Computed values

barium chromate(V) (Ba$_{3}$Cr$_{2}$O$_{8}$) (C2); r2SCAN+U; formation energy from the elements: -2.69 eV/atom
SrLa3Cr2Ru2O12 (P1), species: H2; DFT (r2SCAN); exothermicity of the H$_{2}$ uptake reaction: 1.61 eV per molecule; relative mass taken up as H$_{2}$ in the first step: 0.30 %
Al$_{10}$C$_{3}$N$_{6}$ (R3m); DFT (r2SCAN); G: 128 GPa; Young's modulus E: 314 GPa
Sr$_{2}$SeF$_{2}$ (P-3m1), (01-12) slab; DFT (r2SCAN); surface energy: 0.49 J m⁻²